Calculated properties

Bi<sub>4</sub>Te<sub>5</sub>S (space group Cm) by vdW-DF-cx => mean atomic volume 33 Å³/atom
LiVSi<sub>2</sub>N<sub>4</sub> (space group P6<sub>3</sub>/mmc) by r2SCAN+rVV10 => shear modulus μ 122 GPa, Young's modulus E 300 GPa